First-principles data

formula & symmetry & case & functional & remark & result \\
\hline
pristine (10-10) facet of β-phase Si₃N₄ & - & surface N atom (bonded to 3 Si; 2.1 Å below the adsorbate-free surface's top heavy atom) beside reacted AlMe3 (split into CH3Al (on N) and 2 × CH3 (on Si)), coverage 0.76 × 10¹⁴ cm⁻² & r2SCAN on r2SCAN+rVV10 geometries & other products may be lower & Q_Bader of N (ground state) -2.33 e; q_Bader(N) with the core hole (hole charge included) -1.75 e \\
h-BN & P63/mmc & N on B's site next to N on B's site, at the measured lattice, charge 0, atom: N with 3 N at 1.46 to 1.52 Å, part of the defect & r2SCAN & - & QTAIM atomic charge of N in the ground state -0.01 e; change in N Bader charge relative to the perfect crystal 2.21 e \\